compound, space group, method, remark, V2Co–Zr2Co mixing energy (I4/mcm endmembers as reference) [meV atom⁻¹]
ZrV3Co2, "Fmm2, No. 42", r2SCAN meta-GGA, doubtful: the cell and its end members may not have kept one structure, 74.47
ZrVCo, "Imma, No. 74", MACE-MPA-0 (machine-learned potential), doubtful: the cell and its end members may not have kept one structure, -67.35
Zr3VCo2, Fmm2, MACE-MPA-0 (machine-learned potential), doubtful: the cell and its end members may not have kept one structure, 57.48